Relaxed structures from a DFT study of Sb on Al's site at the Sb core of the 90° Shockley partial in AlSb (F-43m)

They can include metastable forms and reference structures, such as a clean host or a free molecule. Learned potentials proposed many of the starting structures, and made any amorphous part.

The defect in the dipole's cell (Al287Sb289), relaxed in r2SCAN:
576
Lattice="21.3824 -21.4636 0.0156 23.9224 21.4636 -0.0279 0 0 17.4789" pbc="T T T"
Sb 22.253 -18.341 0.04
Al 24.753 -17.439 0.035
Sb 24.635 -14.764 0.022
Sb 17.071 -14.745 0.035
Al 19.602 -13.85 0.032
Al 27.123 -13.831 0.009
Sb 11.963 -11.184 0.039
Sb 19.563 -11.17 0.022
Al 14.5 -10.264 0.012
Al 22.091 -10.28 0.014
Sb 22.123 -7.601 0.01
Al 32.089 -6.814 0.002
Al 9.375 -6.669 0.03
Al 17.095 -6.69 0.008
Al 24.646 -6.703 0
Sb 39.427 -4.084 -0.003
Sb 9.283 -3.991 0.033
Sb 17.226 -4.014 -0.001
Al 4.182 -3.122 0.03
Al 19.791 -3.124 -0.001
Al 38.967 0.392 0.007
Al 1.255 0.454 0.048
Sb 8.314 3.117 -0.005
Sb 23.03 3.129 -0.01
Sb 38.583 3.075 0.03
Sb 15.643 3.264 -0.006
Al 25.567 4.037 -0.012
Al 41.099 4.04 0.022
Al 18.133 4.086 -0.001
Sb 33.332 6.641 0.031
Sb 18.206 6.742 0
Sb 25.691 6.713 -0.005
Al 20.704 7.627 -0.006
Al 28.227 7.598 0.002
Al 35.877 7.567 0.022
Sb 20.724 10.296 0
Sb 28.268 10.28 0.004
Al 15.716 11.12 0.012
Al 23.23 11.19 -0.005
Al 30.801 11.175 0.02
Sb 15.681 13.778 0.047
Sb 23.19 13.865 -0.005
Sb 30.775 13.86 0.008
Al 18.158 14.712 -0.009
Al 25.701 14.759 -0.001
Sb 25.589 17.435 -0.004
Al 20.51 18.324 0.01
Al 34.593 -3.372 0.122
Sb 3.801 -0.456 0.114
Sb 41.531 -0.468 0.061
Al 8.672 0.429 0.075
Al 33.306 3.935 0.065
Al 15.101 0.677 0.321
Sb 34.92 -0.761 0.414
Al 12.739 0.664 1.411
Sb 37.359 -0.544 1.947
Sb 13.326 -3.893 2.028
Al 13.264 -6.597 2.128
Al 38.136 -3.125 2.123
Sb 31.274 -0.512 2.119
Al 26.475 0.462 2.093
Sb 11.947 3.172 2.064
Al 9.48 7.625 2.122
Sb 18.492 -18.323 2.223
Al 21.011 -17.421 2.226
Sb 20.878 -14.748 2.212
Sb 28.37 -14.73 2.176
Al 15.76 -13.892 2.22
Al 23.393 -13.858 2.205
Sb 15.752 -11.188 2.206
Sb 23.343 -11.183 2.196
Sb 30.826 -11.189 2.162
Al 33.345 -10.371 2.173
Al 18.293 -10.278 2.208
Al 25.851 -10.282 2.191
Al 10.697 -10.234 2.222
Sb 33.322 -7.728 2.17
Sb 18.331 -7.589 2.209
Sb 25.87 -7.61 2.185
Sb 10.711 -7.521 2.211
Al 20.875 -6.701 2.196
Al 28.382 -6.733 2.173
Sb 28.47 -4.057 2.168
Sb 5.499 -3.996 2.223
Sb 21.009 -4.02 2.197
Al 30.977 -3.191 2.173
Al 15.971 -3.066 2.163
Al 23.552 -3.111 2.176
Sb 23.911 -0.444 2.157
Al 19.045 0.447 2.212
Al 42.835 0.48 2.182
Sb 4.615 3.113 2.202
Sb 19.3 3.121 2.184
Sb 26.839 3.127 2.16
Al 37.177 3.857 2.199
Al 21.807 4.034 2.18
Al 29.418 3.993 2.164
Al 7.075 4.073 2.152
Al 14.391 4.152 2.15
Sb 37.144 6.591 2.207
Sb 21.928 6.71 2.179
Sb 29.509 6.684 2.178
Sb 14.457 6.794 2.18
Al 16.968 7.614 2.185
Al 24.442 7.616 2.18
Al 32.064 7.561 2.222
Sb 16.975 10.271 2.195
Sb 24.484 10.295 2.182
Sb 32.094 10.269 2.203
Al 19.466 11.178 2.183
Al 27.006 11.194 2.186
Sb 19.422 13.851 2.177
Sb 26.982 13.876 2.187
Al 21.922 14.742 2.18
Al 29.508 14.785 2.195
Sb 21.808 17.414 2.171
Al 24.299 18.325 2.179
Sb 23.965 21 2.193
Al 35.811 -6.858 2.265
Sb 35.747 -4.215 2.343
Al 8.026 -3.042 2.256
Sb 16.553 -0.448 2.256
Al 5.122 0.459 2.272
Sb 34.539 2.989 2.285
Sb 7.72 -0.369 2.426
Al 33.764 0.398 2.504
Sb 12.778 -0.405 3.941
Sb 39.169 0.406 4.166
Sb 14.507 -7.52 4.35
Sb 32.08 -4.26 4.335
Sb 39.462 -3.993 4.302
Al 12.169 -3.001 4.272
Sb 27.572 -0.458 4.328
Al 30.075 0.454 4.258
Sb 15.558 3.113 4.312
Al 25.582 4.036 4.347
Al 10.747 4.12 4.274
Sb 10.731 6.776 4.295
Al 18.178 14.773 4.347
Sb 22.263 -18.333 4.412
Al 24.767 -17.433 4.404
Sb 24.637 -14.763 4.39
Sb 17.092 -14.737 4.403
Al 27.137 -13.867 4.377
Al 19.623 -13.845 4.398
Sb 11.962 -11.188 4.4
Sb 19.574 -11.17 4.388
Sb 27.079 -11.201 4.371
Al 22.1 -10.282 4.381
Al 29.583 -10.331 4.352
Al 14.489 -10.229 4.378
Sb 29.571 -7.677 4.356
Sb 22.129 -7.606 4.375
Al 32.09 -6.895 4.354
Al 17.071 -6.656 4.391
Al 24.647 -6.702 4.368
Al 9.456 -6.543 4.4
Sb 17.168 -3.968 4.397
Sb 24.767 -4.027 4.36
Sb 9.487 -3.812 4.406
Al 4.155 -3.133 4.398
Al 19.758 -3.104 4.378
Al 27.287 -3.13 4.351
Sb 3.798 -0.46 4.397
Sb 20.151 -0.443 4.447
Al 15.278 0.426 4.413
Al 1.277 0.465 4.388
Al 22.706 0.461 4.378
Sb 23.044 3.129 4.36
Sb 30.664 3.087 4.377
Sb 38.611 3.235 4.433
Sb 8.252 3.256 4.37
Al 18.059 4.011 4.36
Al 41.184 4.056 4.393
Sb 33.326 6.627 4.429
Sb 18.173 6.687 4.367
Sb 25.706 6.718 4.357
Al 13.225 7.648 4.362
Al 20.676 7.593 4.361
Al 28.242 7.615 4.357
Al 35.872 7.562 4.382
Sb 13.218 10.298 4.363
Sb 20.711 10.268 4.36
Sb 28.294 10.306 4.365
Al 15.735 11.131 4.385
Al 23.217 11.174 4.367
Al 30.831 11.223 4.377
Sb 15.719 13.787 4.41
Sb 23.18 13.849 4.367
Sb 30.842 13.929 4.372
Al 25.69 14.748 4.37
Sb 25.569 17.423 4.369
Al 20.591 18.3 4.378
Al 34.509 -3.315 4.535
Sb 41.908 -0.47 4.49
Al 33.293 3.917 4.463
Al 8.836 0.667 4.709
Sb 34.044 -0.684 5.023
Al 11.195 0.653 5.791
Sb 31.393 -0.666 6.275
Sb 11.921 3.167 6.441
Sb 30.839 -11.18 6.536
Al 28.377 -6.756 6.543
Sb 28.446 -4.09 6.539
Sb 21.018 -4.026 6.549
Sb 13.314 -3.889 6.546
Al 30.96 -3.291 6.507
Al 38.254 -3.2 6.526
Al 23.558 -3.116 6.546
Sb 37.963 -0.491 6.547
Al 26.435 0.486 6.526
Sb 19.274 3.113 6.549
Sb 26.818 3.146 6.542
Al 14.414 4.04 6.51
Al 21.795 4.02 6.54
Al 29.381 4.036 6.534
Sb 14.444 6.709 6.527
Sb 21.921 6.701 6.544
Al 9.491 7.623 6.495
Al 24.439 7.603 6.542
Sb 24.48 10.281 6.549
Al 19.463 11.166 6.537
Sb 19.43 13.84 6.521
Sb 18.506 -18.307 6.63
Al 21.026 -17.413 6.608
Sb 20.883 -14.741 6.59
Sb 28.372 -14.718 6.578
Al 23.398 -13.856 6.579
Al 15.811 -13.832 6.586
Sb 23.342 -11.182 6.57
Sb 15.774 -11.147 6.561
Al 18.314 -10.264 6.57
Al 25.85 -10.287 6.554
Al 33.348 -10.325 6.562
Al 10.697 -10.236 6.582
Sb 33.341 -7.673 6.563
Sb 18.348 -7.586 6.559
Sb 25.864 -7.618 6.553
Sb 10.709 -7.524 6.581
Al 35.847 -6.834 6.608
Al 20.887 -6.7 6.558
Al 13.259 -6.596 6.555
Sb 5.473 -4.03 6.574
Al 7.987 -3.066 6.572
Al 15.926 -3.033 6.604
Sb 23.918 -0.451 6.556
Al 4.907 0.45 6.629
Al 18.831 0.455 6.617
Sb 4.61 3.126 6.58
Al 7.08 4.085 6.582
Sb 29.493 6.716 6.552
Sb 37.199 6.72 6.576
Al 16.947 7.587 6.55
Al 32.046 7.591 6.586
Sb 16.969 10.252 6.566
Sb 32.087 10.29 6.568
Al 27.003 11.176 6.551
Sb 26.971 13.856 6.553
Al 21.932 14.732 6.561
Al 29.495 14.758 6.552
Sb 21.827 17.406 6.57
Al 24.319 18.33 6.568
Sb 24.097 21.018 6.609
Sb 35.821 -4.177 6.659
Sb 7.392 -0.445 6.667
Al 42.984 0.525 6.682
Sb 34.736 3.097 6.672
Al 37.267 4.04 6.656
Sb 16.222 -0.363 6.772
Al 35.476 0.518 6.915
Sb 11.157 -0.432 8.304
Al 11.798 -3.03 8.635
Sb 27.749 -0.451 8.636
Al 30.34 0.455 8.56
Al 10.757 4.101 8.638
Sb 27.098 -11.151 8.742
Al 29.61 -10.283 8.72
Sb 14.54 -7.566 8.718
Sb 22.126 -7.595 8.749
Sb 29.625 -7.615 8.727
Al 32.137 -6.755 8.741
Al 17.094 -6.687 8.748
Al 24.65 -6.698 8.739
Sb 32.197 -4.078 8.727
Sb 39.486 -4.116 8.708
Sb 17.223 -4.012 8.739
Sb 24.776 -4.018 8.733
Al 19.787 -3.122 8.738
Al 27.303 -3.112 8.715
Sb 20.162 -0.461 8.734
Al 22.685 0.467 8.718
Al 39.207 0.482 8.68
Sb 8.313 3.119 8.736
Sb 23.027 3.133 8.73
Sb 30.693 3.113 8.691
Sb 15.642 3.263 8.731
Al 25.565 4.042 8.726
Al 18.132 4.086 8.736
Sb 18.207 6.742 8.736
Sb 25.689 6.718 8.735
Sb 10.721 6.755 8.677
Al 13.227 7.601 8.709
Al 20.703 7.631 8.728
Al 28.225 7.602 8.741
Sb 13.219 10.253 8.713
Sb 20.722 10.302 8.729
Sb 28.267 10.283 8.744
Al 23.233 11.184 8.738
Sb 23.196 13.857 8.747
Sb 30.774 13.862 8.747
Al 18.188 14.682 8.717
Al 25.707 14.755 8.745
Al 20.563 18.31 8.746
Sb 22.273 -18.332 8.798
Al 24.77 -17.428 8.783
Sb 24.649 -14.752 8.765
Sb 17.083 -14.724 8.781
Al 19.616 -13.838 8.774
Al 27.136 -13.815 8.75
Sb 11.959 -11.167 8.774
Sb 19.569 -11.16 8.762
Al 14.5 -10.257 8.751
Al 22.097 -10.273 8.754
Al 9.373 -6.667 8.769
Sb 9.281 -3.989 8.773
Al 4.191 -3.126 8.781
Sb 41.696 -0.466 8.771
Al 8.669 0.43 8.819
Sb 38.611 3.111 8.798
Al 33.297 3.951 8.81
Al 41.135 4.067 8.783
Sb 33.328 6.654 8.766
Al 35.869 7.59 8.76
Al 15.722 11.124 8.75
Al 30.8 11.176 8.756
Sb 15.696 13.785 8.784
Sb 25.597 17.43 8.752
Al 34.719 -3.28 8.898
Sb 3.848 -0.455 8.885
Al 1.323 0.468 8.857
Al 15.101 0.676 9.059
Sb 35.269 -0.665 9.38
Al 12.739 0.662 10.148
Sb 37.885 -0.655 10.69
Sb 13.325 -3.89 10.768
Sb 31.315 -0.501 10.811
Al 26.47 0.467 10.83
Sb 11.947 3.171 10.802
Sb 28.374 -14.725 10.917
Al 23.396 -13.852 10.946
Sb 15.752 -11.178 10.945
Sb 23.348 -11.178 10.935
Sb 30.832 -11.182 10.901
Al 33.351 -10.364 10.91
Al 18.294 -10.274 10.948
Al 25.857 -10.276 10.929
Sb 33.337 -7.717 10.907
Sb 18.331 -7.586 10.948
Sb 25.88 -7.604 10.921
Al 20.874 -6.699 10.935
Al 28.392 -6.723 10.908
Al 13.264 -6.594 10.868
Sb 21.006 -4.018 10.936
Sb 28.488 -4.045 10.897
Al 38.258 -3.3 10.913
Al 31 -3.18 10.904
Al 15.97 -3.065 10.904
Al 23.548 -3.108 10.912
Sb 23.908 -0.441 10.897
Sb 19.3 3.123 10.923
Sb 26.835 3.131 10.898
Al 21.806 4.038 10.919
Al 29.414 3.997 10.905
Al 7.08 4.077 10.896
Al 14.392 4.15 10.888
Sb 37.136 6.622 10.935
Sb 21.925 6.715 10.917
Sb 29.507 6.687 10.917
Sb 14.458 6.791 10.918
Al 9.484 7.63 10.861
Al 16.969 7.609 10.922
Al 24.441 7.616 10.922
Sb 16.977 10.264 10.931
Sb 24.484 10.294 10.928
Sb 32.093 10.275 10.941
Al 19.471 11.168 10.921
Al 27.006 11.193 10.93
Sb 19.428 13.838 10.922
Sb 26.983 13.874 10.935
Al 21.923 14.741 10.929
Al 29.509 14.782 10.939
Sb 21.806 17.415 10.936
Al 24.297 18.329 10.931
Sb 18.501 -18.317 10.981
Al 21.016 -17.414 10.975
Sb 20.881 -14.742 10.956
Al 15.758 -13.879 10.963
Al 10.695 -10.228 10.963
Sb 10.71 -7.517 10.951
Al 35.831 -6.865 11.009
Sb 5.502 -3.999 10.973
Al 8.029 -3.044 11.002
Sb 16.552 -0.446 10.996
Al 19.043 0.449 10.954
Al 5.138 0.462 11.045
Al 42.816 0.481 10.98
Sb 34.533 3.039 11.035
Sb 4.622 3.114 10.951
Al 37.181 3.904 10.963
Al 32.06 7.569 10.962
Sb 23.951 21.002 10.958
Sb 35.795 -4.213 11.11
Sb 7.732 -0.37 11.179
Al 33.769 0.455 11.279
Sb 12.778 -0.405 12.68
Al 12.171 -3.001 13.013
Al 30.099 0.45 12.969
Al 38.905 0.46 13.015
Al 10.749 4.115 13.014
Sb 10.728 6.77 13.033
Al 24.764 -17.434 13.148
Sb 17.071 -14.753 13.14
Sb 24.634 -14.764 13.131
Al 19.602 -13.856 13.136
Al 27.133 -13.869 13.117
Sb 11.962 -11.182 13.14
Sb 19.567 -11.178 13.126
Sb 27.076 -11.203 13.11
Al 22.093 -10.286 13.119
Al 29.58 -10.334 13.091
Al 14.488 -10.225 13.12
Sb 29.567 -7.681 13.092
Sb 22.127 -7.609 13.111
Sb 14.508 -7.517 13.09
Al 32.087 -6.906 13.091
Al 17.071 -6.654 13.131
Al 24.645 -6.703 13.102
Al 9.457 -6.546 13.144
Sb 32.078 -4.272 13.064
Sb 39.466 -4.092 13.138
Sb 17.169 -3.966 13.137
Sb 24.767 -4.027 13.091
Sb 9.491 -3.815 13.149
Al 4.148 -3.132 13.144
Al 19.758 -3.102 13.118
Al 27.286 -3.128 13.076
Sb 27.589 -0.456 13.051
Sb 41.489 -0.459 13.085
Al 22.707 0.462 13.119
Sb 15.559 3.113 13.052
Sb 23.043 3.131 13.099
Sb 30.664 3.087 13.113
Sb 38.564 3.119 13.124
Sb 8.254 3.253 13.111
Al 18.059 4.011 13.1
Al 25.581 4.035 13.089
Al 41.108 4.033 13.122
Sb 18.172 6.686 13.107
Sb 25.706 6.717 13.099
Al 13.221 7.638 13.099
Al 20.675 7.594 13.104
Al 28.243 7.613 13.101
Al 35.871 7.57 13.128
Sb 13.21 10.284 13.1
Sb 20.708 10.268 13.107
Sb 28.295 10.303 13.107
Al 15.729 11.102 13.123
Al 23.214 11.175 13.111
Al 30.831 11.221 13.12
Sb 23.174 13.852 13.117
Sb 30.844 13.926 13.115
Al 18.176 14.701 13.115
Al 25.685 14.749 13.115
Sb 25.562 17.424 13.12
Al 20.536 18.334 13.109
Sb 22.262 -18.337 13.159
Sb 3.775 -0.462 13.151
Sb 20.152 -0.441 13.188
Al 15.277 0.426 13.154
Al 1.242 0.456 13.157
Al 33.283 3.942 13.22
Sb 33.321 6.645 13.17
Sb 15.71 13.748 13.155
Al 34.503 -3.325 13.281
Al 8.845 0.665 13.457
Sb 33.991 -0.698 13.723
Al 11.201 0.654 14.536
Sb 31.369 -0.687 15.009
Al 30.934 -3.317 15.232
Sb 37.865 -0.498 15.23
Sb 11.924 3.168 15.182
Al 9.486 7.614 15.233
Sb 18.459 -18.336 15.342
Al 20.984 -17.436 15.336
Sb 20.861 -14.76 15.325
Sb 28.367 -14.723 15.317
Al 23.379 -13.87 15.317
Al 15.798 -13.839 15.322
Sb 15.771 -11.152 15.3
Sb 23.33 -11.194 15.307
Sb 30.828 -11.193 15.275
Al 18.31 -10.268 15.309
Al 25.839 -10.298 15.292
Al 33.338 -10.343 15.3
Al 10.699 -10.241 15.327
Sb 33.32 -7.696 15.302
Sb 18.348 -7.588 15.298
Sb 25.852 -7.628 15.289
Sb 10.712 -7.528 15.324
Al 35.828 -6.867 15.343
Al 28.364 -6.768 15.278
Al 20.888 -6.702 15.296
Al 13.26 -6.598 15.297
Sb 28.421 -4.101 15.266
Sb 5.474 -4.033 15.313
Sb 21.021 -4.027 15.287
Sb 13.317 -3.89 15.287
Al 38.188 -3.176 15.297
Al 7.988 -3.068 15.312
Al 23.562 -3.117 15.282
Al 15.928 -3.033 15.345
Sb 23.93 -0.452 15.291
Al 26.452 0.479 15.259
Al 42.715 0.45 15.319
Sb 4.61 3.123 15.319
Sb 19.273 3.113 15.29
Sb 26.821 3.141 15.282
Al 14.416 4.04 15.251
Al 21.795 4.02 15.281
Al 29.384 4.027 15.277
Al 37.271 4.016 15.34
Al 7.08 4.081 15.322
Sb 14.443 6.707 15.267
Sb 21.92 6.7 15.286
Sb 29.497 6.709 15.293
Sb 37.193 6.701 15.311
Al 16.946 7.581 15.292
Al 24.439 7.601 15.283
Al 32.047 7.592 15.334
Sb 16.966 10.243 15.31
Sb 24.48 10.28 15.29
Sb 32.088 10.29 15.312
Al 19.461 11.154 15.292
Al 27.003 11.175 15.292
Sb 19.423 13.824 15.298
Sb 26.971 13.854 15.292
Al 21.91 14.755 15.297
Al 29.494 14.756 15.293
Sb 21.787 17.435 15.304
Al 24.282 18.34 15.302
Sb 23.915 21.015 15.309
Sb 35.785 -4.223 15.398
Sb 7.392 -0.448 15.406
Al 4.907 0.448 15.365
Al 18.832 0.455 15.358
Sb 34.728 3.094 15.396
Sb 16.222 -0.362 15.513
Al 35.396 0.49 15.601
Sb 11.161 -0.433 17.046
Al 30.352 0.441 17.319
Al 11.8 -3.031 17.375
Sb 27.756 -0.459 17.377
Sb 30.699 3.101 17.432
Al 10.758 4.1 17.377
Sb 10.719 6.753 17.417
Al 13.225 7.598 17.45
Sb 27.077 -11.171 17.481
Al 29.588 -10.313 17.459
Sb 29.583 -7.654 17.467
Sb 14.541 -7.57 17.459
Sb 32.096 -4.158 17.461
Sb 24.774 -4.022 17.472
Al 27.301 -3.12 17.456
Sb 20.167 -0.463 17.472
Al 22.693 0.463 17.454
Sb 13.214 10.249 17.454
